DFT results

La2YF3At6 (Cm)
functional: HISS
remark: doubtful: it includes the strain energy of another functional's geometry
ΔE_mix vs. R3m LaFAt₂ and R3m YFAt₂: 4.050 meV/atom